Calculated properties

r2SCAN run on Ag₂MnPuO₆ (space group R3̄, #148) finished: hole mass (in the ab plane) = 4.1 m_e, hole mass (along c) = 3.4 m_e
r2SCAN+U run on ZnFeGaO₄ (space group Imma, #74) finished: hole mass (along b) = 0.76 m_e
r2SCAN+rVV10 run on KOsBr₆ (space group R3̄m, #166) finished: hole mass (in the ab plane) = 1.0 m_e, hole mass (along c) = 3.1 m_e
r2SCAN+U run on CdMoO2(PO4) (space group P21/c) finished: hole mass (normal to the ab plane) = 18 m_e, hole mass (along a) = 39 m_e, hole mass (along b) = 48 m_e
r2SCAN+U run on Ag₂MnF₆ (space group C2/m, #12) finished: hole mass (at 11° from c) = 1.6 m_e, hole mass (at 11° from the normal to the bc plane) = 9.6 m_e, hole mass (along b) = 14 m_e
r2SCAN+U+rVV10 run on Na2SrMnBr8 (space group P2/m) finished: hole mass (at 20° from [101]) = 0.59 m_e, hole mass (along b) = 1.2 m_e, hole mass (at 12° from [10−1]) = 2.6 m_e
r2SCAN+U run on Co2As2O7 (space group Cm) finished: hole mass (at 2° from the normal to the ab plane) = 9.7 m_e, hole mass (along b) = 20 m_e, hole mass (at 2° from a) = 26 m_e
r2SCAN run on Sr₂YPaN₄ (space group P2/m, #10) finished: hole mass (at 17° from a) = 0.56 m_e, hole mass (along b) = 1.1 m_e, hole mass (at 17° from the normal to the ab plane) = 1.6 m_e
r2SCAN run on La₂OS₂ (space group P2₁/c, #14) finished: hole mass (at 3° from c) = 0.61 m_e, hole mass (along b) = 3.5 m_e, hole mass (at 3° from the normal to the bc plane) = 21 m_e
r2SCAN run on ZnAl₂S₄ (space group Pm, #6) finished: hole mass (along b) = 0.45 m_e, hole mass (at 2° from a) = 7.2 m_e, hole mass (at 2° from the normal to the ab plane) = 18 m_e
r2SCAN+rVV10 run on Cs₂RbInO₃ (space group C2/m, #12) finished: hole mass (at 14° from [10−1]) = 4.1 m_e, hole mass (along b) = 5.4 m_e, hole mass (at 16° from [101]) = 9.4 m_e
r2SCAN+rVV10 run on C16H16Cl2N4 (space group P-1) finished: hole mass (at 17° from a) = 20 m_e, hole mass (at 7° from [11−1]) = 31 m_e
r2SCAN+U run on SrV₂(PO₄)₂·2H₂O (space group C2/m, #12) finished: hole mass (at 5° from a) = 5.8 m_e, hole mass (along b) = 12 m_e, hole mass (at 5° from the normal to the ab plane) = 20 m_e
r2SCAN run on LiBaB₃S₆ (space group Cc, #9) finished: hole mass (at 6° from the normal to the bc plane) = 1.7 m_e, hole mass (along b) = 2.6 m_e, hole mass (at 6° from c) = 10 m_e
r2SCAN+rVV10 run on Ba₂Bi₂O₂Se₃ (space group C2/m, #12) finished: hole mass (at 7° from the normal to the bc plane) = 0.35 m_e, hole mass (along b) = 0.57 m_e, hole mass (at 7° from c) = 1.3 m_e
r2SCAN+U+rVV10 run on Cs2KCoCl6 (space group Immm) finished: hole mass (along c) = 2.9 m_e, hole mass (along b) = 5.3 m_e, hole mass (along a) = 5.6 m_e
r2SCAN run on Li₃LaCe₂S₆ (space group C2/m, #12) finished: hole mass (along b) = 26 m_e, hole mass (along a) = 27 m_e
r2SCAN+rVV10 run on CuUCl6 (space group C2/m) finished: hole mass (at 2° from [101]) = 0.74 m_e, hole mass (along b) = 9.2 m_e
r2SCAN run on RbAcPdO₃ (space group C2/m, #12) finished: hole mass (along b) = 1.3 m_e, hole mass (at 2° from c) = 6.6 m_e
r2SCAN+U run on Sr₃CoRhO₆ (space group C2/c, #15) finished: hole mass (at 14° from the normal to the bc plane) = 3.4 m_e, hole mass (along b) = 5.3 m_e, hole mass (at 14° from c) = 8.0 m_e
r2SCAN+rVV10 run on Rb₂KCaBr₅ (space group Immm, #71) finished: hole mass (along b) = 0.62 m_e, hole mass (along c) = 43 m_e
r2SCAN run on Y₅ScN₆ (space group C2/m, #12) finished: hole mass (at 30° from a) = 0.48 m_e, hole mass (at 30° from the normal to the ab plane) = 0.52 m_e, hole mass (along b) = 0.52 m_e
r2SCAN run on TlIF₆ (space group R3̄m, #166) finished: hole mass (in the ab plane) = 1.1 m_e, hole mass (along c) = 8.3 m_e
r2SCAN run on Cm₅Ru₂O₁₂ (space group C2/m, #12) finished: hole mass (along b) = 1.4 m_e, hole mass (along a) = 17 m_e
r2SCAN+rVV10 run on K₅OBrCl₂ (space group Immm, #71) finished: hole mass (along a) = 0.60 m_e
r2SCAN+U run on BaSrMn2O5 (space group P4/mmm) finished: hole mass (in the ab plane) = 4.0 m_e, hole mass (along c) = 2.3 m_e
r2SCAN run on Rb2AuBrF8 (space group Immm) finished: hole mass (along b) = 3.0 m_e, hole mass (along a) = 4.0 m_e
r2SCAN+rVV10 run on C₄H₁₀BClN₂O (space group P1̄, #2) finished: hole mass (at 17° from the normal to the bc plane) = 18 m_e, hole mass (at 9° from [111]) = 39 m_e
r2SCAN run on Zn₃TeO₆ (space group P2₁/c, #14) finished: hole mass (at 8° from the normal to the ab plane) = 3.9 m_e, hole mass (along b) = 4.2 m_e, hole mass (at 8° from a) = 4.3 m_e
r2SCAN+rVV10 run on Ba₅SnTe₆ (space group C2/m, #12) finished: hole mass (at 3° from [10−1]) = 2.0 m_e, hole mass (at 3° from [101]) = 4.8 m_e, hole mass (along b) = 7.0 m_e
r2SCAN+rVV10 run on RbLiPuTe₃ (space group Cmcm, #63) finished: hole mass (along c) = 0.87 m_e, hole mass (along a) = 3.2 m_e, hole mass (along b) = 24 m_e
r2SCAN run on CaH₂Br₂ (space group P1̄, #2) finished: hole mass (at 13° from [110]) = 0.97 m_e, hole mass (at 19° from [1−10]) = 4.2 m_e, hole mass (at 14° from the normal to the ab plane) = 20 m_e